Computed values

Compound & Symmetry & Case & Functional & Remark & Electron work function [eV] \\
\hline
TiNb2Ru3 & P4/mmm & (110) surface, 10.7 Å film & HSE06 hybrid DFT & - & 4.50 \\
Ni2GaP & - & (010) film, about 8 Å thick (on the ordered crystal's own axes) & DFT-LDA & - & 5.01 \\
PtNi2 & - & (001) film, about 11 Å thick, with Fe for the outermost Ni & r2SCAN meta-GGA & - & 5.12 \\
(010)-oriented Mg2Y2Cu surface & Ibam, #72 & 13.5 Å film & r²SCAN+D3(BJ)+SOC & - & 2.91 \\
(001)-oriented Mg2Y6C surface & C2/m, #12 & 5.7 Å film & r2SCAN meta-GGA & - & 3.63 \\
(001)-oriented ZrNiSi2 surface & Cmcm, #63 & 7.6 Å film & BEEF-vdW & - & 4.54 \\
(001)-oriented ScCr2Te4 surface & C2/m, #12 & 6.1 Å film & DFT-LDA & doubtful & 5.14 \\
(10-11)-oriented Ni2Se3 surface & R-3c, #167 & 5.0 Å film & AM05 & - & 4.98 \\
(11-20)-oriented Gd2CCl surface & R-3m, #166 & 3.6 Å film & DFT (PBEsol) & - & 2.82 \\
(001)-oriented WAg surface & Cmme, #67 & 9.3 Å film & WC & - & 4.70 \\
Ca2RhZn3 & - & slab model of the (10-10) surface, about 9 Å thick (on the ordered crystal's own axes), with Ba for the outermost Ca & HSE06 hybrid DFT & - & 1.97 \\
(11-20)-oriented NbTi2SiC4 surface & P3m1, #156 & 6.5 Å film & r²SCAN+SOC & - & 3.52 \\